transition-state theory on RPBE//r²SCAN+rVV10 run on clean InN(10-10) surface, reaction PH3(g) → PH2* + H* (dissociative adsorption; PH2 goes to the N atom and H to the In atom) at two bonded surface atoms (bare In and bare N), 1.61 nm² surface cell (remark: r2SCAN+rVV10 missed its lab check on barriers) finished: lg(r/s⁻¹) per free surface site, gas → TS, 1 Torr, 400 °C = 0.0, lg(r/s⁻¹) per free surface site, gas → TS, 1 Torr, 550 °C = 0.3, lg(r/s⁻¹) per free surface site, gas → TS, 1 Torr, 700 °C = 0.6, log10 of the rate coefficient in s⁻¹ for crossing the barrier out of the adsorbed state at 400 °C = 6.3, log10 of the rate coefficient in s⁻¹ for crossing the barrier out of the adsorbed state at 550 °C = 7.3, log10 of the rate coefficient in s⁻¹ for crossing the barrier out of the adsorbed state at 700 °C = 8.0
HSE06 ΔSCF on r²SCAN+rVV10 geometries run on (0001) face of beta-Si3N4 bearing 6.0 NH2 and 6.0 NH species per square nanometre, Ta atom (in C12H29N3Ta; bonded to 3 N, and to N of the surface) of the adsorbed product of the step N-H* + Ta(NtBu)(NEt2)3 → N-Ta(NtBu)(NEt2)2* + HNEt2, adsorbate coverage of 0.67 per nm² (remark: its lab check passed, but had no case like this; its calibration, in a metal, may not carry over; the product may have lower forms; less sure for a transition metal in a compound) finished: Ta 4f7/2 core ionization energy (relative to the vacuum level of the surface with no adsorbate, calibrated using one experimental peak) = 28.16 eV
r²SCAN run on amorphous Ga-Zn-O with Ga:Zn = 1:5, O atom (bonded to 1 Ga and 3 Zn; 2.91 Å from the defect) at interstitial H (charge +1; as a hydroxyl; nearest metals Zn at 2.5 Å, Zn at 2.6 Å, Zn at 2.6 Å, Zn at 2.7 Å and Zn at 2.7 Å) (remark: such values missed their lab check; a learned potential made the glass; includes a lasting rearrangement of the glass) finished: ¹⁷O quadrupolar coupling constant C_Q = -3.80 MHz, electric field gradient asymmetry parameter = 0.35
r²SCAN+rVV10 run on antipolar orthorhombic (Pbca) Hf0.5Zr0.5O2 doped with 6.25 cat.% Sn, in-plane lattice fixed to the polar phase's (111) plane at +2% biaxial strain, most stable orientation of this phase, one Hf15Zr15Sn2O64 special quasirandom structure finished: effective coordination number (ECN) of Sn = 6.8, mean bond length of tin atoms = 2.146 angstrom, effective coordination number (ECN) of Hf = 6.8, mean bond length of hafnium atoms = 2.151 angstrom, effective coordination number (ECN) of Zr = 6.8, mean bond length of zirconium atoms = 2.164 angstrom